According to r²SCAN, the (110) face of MgHfZrPd (P4mm) (13.8 Å slab) has a surface energy of 1.66 J m⁻². At the r²SCAN level, the (110) face of ZrMoO4 (I4_1/amd) (5.3 Å slab) shows a surface energy of 1.82 J m⁻². According to r²SCAN, the (010) surface of InAl3P3As (Cm) (9.9 Å film) has a surface energy of 0.90 J m⁻². According to BEEF-vdW, the (100) face of ordered In0.8Ga0.2Te0.8Se0.2 (Imm2) (8.5 Å slab) (remark: doubtful: it includes the strain energy of another functional's geometry) has a surface energy of 0.21 J m⁻². At the HSE level, the (100) face of Pt4Pd3 (Immm) (4.1 Å slab) (remark: doubtful: it includes the strain energy of another functional's geometry) shows a surface energy of 1.94 J m⁻². At the DFT-LDA level, the (110) face of HfZr2CN2 (I4/mmm) (9.1 Å slab) (remark: doubtful: it includes the strain energy of another functional's geometry) shows a surface energy of 1.86 J m⁻². At the PET-MAD-S 1.6 (machine-learned potential) level, the (10-10) face of Cu2Si (P-62m) (4.0 Å slab) shows a surface energy of 1.31 J m⁻². At the rVV10 level, the (10-10) face of UAu2 (P6/mmm) (8.3 Å slab) (remark: not the ground state; doubtful: it includes the strain energy of another functional's geometry) shows a surface energy of 1.55 J m⁻². At the r²SCAN+rVV10 level, the (010) surface of LuNi (Pnma) (4.0 Å film) shows a surface energy of 1.70 J m⁻². At the PET-MAD-S 1.6 (machine-learned potential) level, the (10-10) surface of Y3ZnGa2 (P-3m1) (4.3 Å film) shows a surface energy of 1.17 J m⁻². At the optPBE-vdW level, the (010) face of K5AuCl4 (C2/m) (8.9 Å slab) (remark: doubtful: it includes the strain energy of another functional's geometry) shows a surface energy of 0.34 J m⁻². At the r²SCAN level, the (110) face of TiTaMoRh (F-43m) (6.6 Å slab) shows a surface energy of 2.76 J m⁻². At the WC level, the (100) face of Au4Cu3 (I4/mmm) (5.8 Å slab) (remark: doubtful: it includes the strain energy of another functional's geometry) shows a surface energy of 1.59 J m⁻². At the HSE level, the (101) face of Rh2PdSi2 (P4/mbm) (10.3 Å slab) (remark: doubtful: it includes the strain energy of another functional's geometry) shows a surface energy of 1.94 J m⁻². At the PET-OMAD-S (machine-learned potential) level, the (10-10) face of MgPb3S4 (R-3m) (5.8 Å slab) shows a surface energy of 0.51 J m⁻². At the HSE level, the (100) face of ordered Ba0.5Ca0.5 (P4/nmm) (14.0 Å slab) (remark: doubtful: it includes the strain energy of another functional's geometry) shows a surface energy of 0.38 J m⁻².